First-principles data

PBEsol predicts that the monoclinic Fe-Co compound Fe₄Co (100) surface in No. 12 (11.4 Å film) has a magnetic moment of 2.4 μB per atom.